Calculated properties

With PBEsol, we obtain for a 4-atom Cu cluster on bare GaAs(110) (lowest form found, unreacted with the surface) (remark: the same calculation in r2SCAN+rVV10 missed its lab check; an atom lies within the surface; includes a change of depth between the clusters; rests on an intact structure that is metastable against reacting with the surface) a fragmentation energy into adsorbed clusters of 2 and 2 atoms of 0.68 eV.
With DD-PBE0 on HSE06 geometries, we obtain for S on O's site next to Sn on Hf's site in monoclinic HfO2 (space group P21/c) (charge -1, spin 1/2, on the O site with 3 Hf at a mean 2.08 Å, about C1 symmetry, nucleus: O with 3 Hf at 2.07 to 2.12 Å, 5.01 Å from the atom with the most spin) (remark: this charge is never the stable one) a ¹⁷O Fermi contact term of -11.3 MHz, a ¹⁷O dipolar hyperfine coupling T (A∥ = a_iso + 2T) of -3.54 MHz and an integrated spin magnetization in the atom's Voronoi volume of 0.026 electrons.
With r2SCAN on HSE06 geometries, we obtain for S on C's site in 4H-SiC (space group P63mc) (4H polytype, charge +1, spin 1/2, on the hexagonal site of C, about Cs symmetry, nucleus: C with 4 Si at 1.88 to 1.89 Å, 3.56 Å from the atom with the most spin, mean of 2 alike) an integrated spin magnetization in the atom's Voronoi volume of 0.004 electrons.
With rev-vdW-DF2, we obtain for the surface step Ir(acac)3* → Ir(CH3C(O)CC(CH3)O)(acac)2* + H* on a slab of Ir(211) carrying 5.5 preadsorbed NH per nm² (1.82 nm² cell, acac: acetylacetonate) (remark: the layer rearranges into a higher form than its reference, and a lower one may exist; the search may have missed a lower arrangement of the layer) a transition-state C–H bond length for the bond being broken of 1.63 Å, a magnitude of the imaginary frequency at the transition state in the rigid-slab approximation of 769 1/cm, a total net Bader charge of the adsorbed species in the TS geometry of -0.40 e and a ΔE_ZPE‡ for the forward reaction of -0.20 eV.
With PBEsol, we obtain for monolayer Ga2S2Se in the α-In2Se3 structure with atomic sequence S–Ga–S–Ga–Se from bottom to top (AbBaC-stacked polar form on its own relaxed lattice, the reference polar form having its fourfold metal below) (remark: not checked against measurements) an E − E_polar of 9.75 meV per 5-atom cell.
Calculations on an N atom (bonded to 2 C and Ti, and to Ge of the surface; one of 2 alike) of intact adsorbed Ti(NMe2)4 on clean (100) surface of germanium with p(2×2) ordering of buckled dimers (coverage 0.78 × 10¹⁴ cm⁻²) with HSE06 ΔSCF on r2SCAN+rVV10 geometries (remark: not checked against measurements) yield a N 1s core-level shift with respect to N bound to 2 C and Ti in gaseous Ti(NMe2)4 of 0.79 eV.
With LC-ωPBE-D3(BJ)/SMD//B3LYP-D4, we obtain for the aqueous cleavage of the Si-H bond of Si(SiH3)2(OH)-H (a cluster model of silicon) by water (helped by H3PO4) (3 further explicit waters, etchant at 1 mol/L, associative path) (remark: this method missed its lab check) a Gibbs free energy barrier at 25 °C (largest rise from the reactants or any preceding minimum) of 106.1 kJ/mol and a decadic logarithm of the Eyring–Polanyi rate per bond in s⁻¹ at 25 °C with etchant at 1 mol dm⁻³ of -5.8.
With r2SCAN+rVV10, we obtain for an unsupported 8-cation-layer slab model of the (01-12) surface of α-Al2O3 (corundum, R-3c) (orientation given for a 4.8 × 4.8 × 13.0 Å bulk cell, top and bottom each with 1 × (O exchanged for 2 Cl) per 24 Å²) (remark: not checked against measurements) an effective coordination number in cation layer 1 from the surface, averaged over both faces of 4.8, an effective coordination number in cation layer 2 from the surface, averaged over both faces of 4.8, an effective coordination number in cation layer 3 from the surface, averaged over both faces of 5.7 and an effective coordination number in cation layer 4 from the surface, averaged over both faces of 5.8.
Calculations on the reaction SiH4* → SiH3* + H* on Si-terminated PtSi(011) (axes b < a < c) precovered with 15.8 Si per nm² (A = 1.58 nm²) with harmonic transition-state theory on RPBE//rev-vdW-DF2 (remark: the search may have missed a lower arrangement of the layer; the reactant is unbound in this method, so this means little) yield a log10(k1/s⁻¹), forward step, T = 200 °C of 5.4, a log10(k1/s⁻¹), forward step, T = 300 °C of 6.4 and a log10(k1/s⁻¹), forward step, T = 400 °C of 7.1.
Calculations on an In atom (bonded to 5 O at 2.10 to 2.21 Å) in amorphous In-Ga-Zn oxide (In:Ga:Zn = 5:1:6) (defect-free, quenched sample 7) with r2SCAN (remark: such values missed their lab check, which had only other elements; a learned potential made the glass) yield a quadrupole coupling constant C_Q of ¹¹⁵In of 130 MHz and an EFG asymmetry parameter η of 0.43.
With optB86b-vdW on r2SCAN geometries, we obtain for vacancy-assisted iridium migration in hafnium(IV) carbide (space group Fm-3m) (on the Hf sublattice, in a pair with one Hf vacancy) (remark: the same calculation in r2SCAN missed its lab check) an Ea for diffusion at constant cv of 4.16 eV.
Calculations on the point defect Re(Ga) in monoclinic gallia (charge +1, spin 3/2, on the Ga site with 6 O at a mean 2.00 Å, about Cs symmetry, nucleus: O with 2 Ga at 1.86 to 1.98 Å and 1 Re at 2.00 Å, 2.0 Å from the atom with the most spin, mean of 2 alike) with HSE06 yield a net p-electron spin within the atom's projector augmented-wave sphere of 0.051 electrons.
With rev-vdW-DF2, we obtain for CH2C(O)CHCCH* → CH2C(O)CHCC* + H* on the Al-terminated NiAl(100) surface (remark: not checked against measurements) a ΔrE for separately adsorbed species of 0.36 eV.
Calculations on the reaction Ga-O-H* + ZrCl4 → Ga-O-ZrCl3* + HCl (next cycle's ligand exchange; following O-H* + GaMe3 → O-GaMe2* + CH4 and then O-GaMe2* + H2O → O-GaMe(OH)* + CH4 and then O-GaMe(OH)* + H2O → O-Ga(OH)2* + CH4; the grafted Ga is bonded to one O and one OH of the surface) on α-cristobalite SiO2(101) at a hydroxyl coverage of 4.9 nm⁻² (one OH per silanol Si) (simulation cell of area 1.63 nm²) with r2SCAN+rVV10 (remark: the starting surface has a lower form) yield a newly formed Zr–O bond distance in the final state of 1.90 Å.
With ωB97X-D3(BJ), we obtain for gaseous MoO(acac)2(OH)I (acac: acetylacetonate) a permanent dipole moment of 4.14 D.
Calculations on CH3N(CH3)CHC(CH3)O(ads) → N(CH3)2(ads) + CH3C(CH)O(ads) on η2-phase CuAl(001), Al/Cu-terminated, Miller indices referred to axes b < c < a with harmonic transition-state theory on rev-vdW-DF2 (remark: this method missed its lab check on barriers) yield a log10(k1/s⁻¹), forward step, T = 200 °C of 7.1, a log10(k1/s⁻¹), forward step, T = 300 °C of 8.2, a log10(k1/s⁻¹), forward step, T = 400 °C of 9.0 and a log10 kb (s⁻¹ per site, unit coverages) at 300 °C of 0.5.
With rev-vdW-DF2, we obtain for atomic Cl adsorbed on Al-terminated Al3Ta(110) precovered with 2.9 I per nm² (1.4 nm² cell) a shortest interfacial Cl–Al bond, adsorbate Cl to surface Al of 2.39 Å.
With rev-vdW-DF2, we obtain for the band of the antisymmetric Hf-Cl stretch of Cl bonded to Hf (one mode per cell) at the reacting site after the step S-H* + HfCl4 → S-HfCl3* + HCl on ZnS(110) (B3 structure) with a partially dissociated H2S layer (1:1 with surface Zn, one-third present as SH + H) (simulation cell of 1.2 nm²) (remark: the product may have lower forms) a bond length averaged over the stretching bonds of 2.356 Å.
Calculations on Zn randomly substituted for Al in copper dialuminide (space group I4/mcm) (c = 11.9/100 per lattice site, or 18% relative to Al sites only) with PBEsol yield a Fermi-level DOS per atom of 0.37 states/(eV atom).
With rev-vdW-DF2, we obtain for a bilayer of α-In2Se3-type Al2Te3 (fourfold side down) on α-In2Se3-type Al2Te3 (fourfold side up) in AcBbA CbBaC stacking (stacking listed bottom to top, anions in uppercase) (remark: not checked against measurements; sensitive to the choice of valence shells) an energy relative to AcBbA BaAcB stacking of -6.26 meV per unit cell and an interlayer distance between facing atomic planes of 3.445 Å.
Calculations on a nearest-neighbor B(Si)–Al(Si) pair in hafnon (hafnium(IV) silicate) (charge -1, spin 1/2, about Cs symmetry, nucleus: O with 1 B at 1.62 Å and 2 Hf at 2.31 to 2.36 Å, with the most spin) with r2SCAN on HSE06 geometries (remark: in a test radical the isotropic part was over 25% off the all-electron value) yield a ¹⁷O Fermi contact term of -91.7 MHz and a ¹⁷O dipolar hyperfine coupling T (A∥ = a_iso + 2T) of -111 MHz.
With TASK on r2SCAN+rVV10 geometries, we obtain for 2H-MoS2 (P63/mmc) with N on 2.08% of the S sites (7.7×10²⁰ cm⁻³) (bulk layered crystal, periodic array of neutral dopants, at the undoped r2SCAN+rVV10 lattice, no spin-orbit coupling) (remark: not checked against measurements) a Fermi level penetration into the valence band (rigid bands of the pure host, same hole density) of 0.400 eV and a D(EF) for rigid bands of the pure host at matched hole density of 3.2e+21 per eV per cm³.
With r2SCAN ΔSCF on r2SCAN+rVV10 geometries, we obtain for a surface Si atom (bonded to H and 3 Si; 1.5 Å below the adsorbate-free surface's top heavy atom) beside reacted SiH3(NiPr2) (split into C6H16FNSi (with F from the slab, with no bond to the surface) and H (on Si)) on Si(100)-(2×1), with one F on each dimer atom (coverage 0.85 per nm²) (remark: its lab check passed, but had no case like this; other products may be lower; less sure, as electrons probably drifted into a level that the hole pulls down) a Si 2p3/2 binding energy (referenced to the vacuum level of the adsorbate-free surface, calibrated to one measured line) of 105.68 eV, a Si 2p3/2 relative binding energy (substrate line set to zero) of 0.14 eV and a final-state (screening) contribution to the Si 2p3/2 binding energy shift from the substrate line of 0.33 eV.
With DD-RSH-CAM, we obtain for the point defect Mg(i) in rhombohedral bismuth triselenide (space group R-3m) a d_min(Mg–Se), q = +2 of 2.72 Å.